Simulation summary

[SevenNet-0 (machine-learned potential)] tetragonal Ca2Ir4Ga3Sn in P-4m2, Sn_{Ir} (q = 0) center (site 2 of 3), 30-atom cell, chemical potentials of the pure elements: defect formation energy = -0.10 eV
[GAM] L12 Fe3Pt in Pm-3m, Ti_{Pt} center, sublattice concentration 1/8 (remark: doubtful: it includes the strain energy of another functional's geometry): substitutional energy = 1.02 eV
[HSE] La2Ni9Si in Cmmm: density of states N(E) averaged over approximately EF ± 0.4 eV = 0.505 states/eV per atom
[r2SCAN-L] hexagonal TiVMo2N4 in P-6m2: density of states N(E) averaged over approximately EF ± 0.4 eV = 0.409 states/eV per atom
[GGA-PBEsol] tetragonal Co4Cu in I4/m, (110) face, t_film = 11.7 Å: work function φ = 4.45 eV
[rev-vdW-DF2] tetragonal WRu3SiGe in I4/mmm: density of states N(E) averaged over approximately EF ± 0.4 eV = 0.473 states/eV per atom
[HSE] YWN3 in C2/c, (001) surface, 8.7 Å film: calculated minimum direct band gap = 2.570 eV
[GGA-PBEsol] Sc2SbTe in R3m, (11-20) surface, 8.1 Å film: work function φ = 3.87 eV
[r²SCAN] tetragonal Ba2GeTe2F2 in P-4m2: a = 4.500 angstrom, lattice parameter c = 10.15 angstrom
[optB88-vdW] YScN2 in Pmm2, O substituting for N (site 7 of 8), 1 in 16: calculated E_LUMO − E_HOMO = 0.000 eV
[r2SCAN+SOC] tetragonal MgPd5Ag4 in P4/mmm, (110) face, t_film = 4.5 Å: work function φ = 4.70 eV
[MEAM (force field)] orthorhombic Ti2Pt3 in Cmcm: softest optical mode frequency at q = 0 (negative if unstable) = 94.15 cm^-1
[DFT-LDA] rhombohedral YAu4Zn3 in R-3m, (10-10) face, t_film = 6.4 Å (remark: doubtful: it includes the strain energy of another functional's geometry): γ_surf = 1.43 J/m^2
[HSE] triclinic AgH2SO5 in P-1, V_{Ag} (q = 0) center (site 2 of 2), simulation box of 36 atoms: calculated E_LUMO − E_HOMO = 1.298 eV, net spin magnetic moment per cell = 1 Bohr magnetons, largest local magnetic moment (spin contribution) = 0.537 Bohr magnetons
[HSE] monoclinic Mo2Sb3 in C2/m, (100) face, t_film = 11.8 Å: density of states N(E) averaged over approximately EF ± 0.2 eV = 0.284 states/eV per atom
[r²SCAN] rhombohedral Ti3Cu3S8 in R-3m: single-crystal elastic constant C33 = 157.2 GPa, single-crystal elastic constant C44 = 15.59 GPa, ν_VRH = 0.370, longitudinal sound velocity vl (polycrystalline) = 5.764 km/s, shear sound speed (polycrystalline) = 2.617 km/s, elastic Debye temperature θD = 337.3 K
[HSEsol] rhombohedral Ge4S2SeTe in R3m, (11-20) face, t_film = 3.9 Å: ionization potential = 5.36 eV
[GGA-PBEsol] Zr2IrCo in R-3m, neutral Co-on-Zr antisite, 32-atom cell: density of states N(E) averaged over approximately EF ± 0.4 eV = 0.778 states/eV per atom, spin polarization around the Fermi energy = -4.79 %, net spin magnetic moment per cell = 1.492 Bohr magnetons, largest local magnetic moment (spin contribution) = 1.346 Bohr magnetons
[BEEF-vdW] tetragonal PtS, Cd_{Pt} center, sublattice concentration 1/16: substitutional energy = 0.09 eV
[PET-MAD-S 1.6 (machine-learned potential)] Pb5CdSe3Te3 in Pmm2, Au substituting for Pb (site 3 of 5), 1 in 10: substitutional energy = 1.44 eV
[N12] monoclinic Pd3InSn in C2/m (remark: doubtful: it includes the strain energy of another functional's geometry): formation energy = -0.56 eV per atom
[DFT-LDA] trigonal MnSeTe in P3m1, freestanding sheet, 1-layer-thick film: energy of cleavage = 0.30 J/m^2
[HSE06+D3(BJ)] trigonal Hf2TaS4Se2 in P-3m1, Te_{S} center (site 1 of 2), Te doping level: 6.25% (remark: doubtful: the k-mesh, or the interpolation on it, may be too coarse): density of states N(E) averaged over approximately EF ± 0.4 eV = 0.206 states/eV per atom
[r2SCAN+rVV10] CaCo2Si2N in I4/mmm, (100) surface, 5.5 Å film: density of states N(E) averaged over approximately EF ± 0.2 eV = 0.560 states/eV per atom